Simulation summary

tetragonal NaAgGaAlO4 [I-4, No. 82] by r²SCAN (remark: doubtful: the cell and its end members may not have kept one structure) => mixing enthalpy with respect to I-4 Ag2GaAlO4 and I-4 Na2GaAlO4 3.175 meV/atom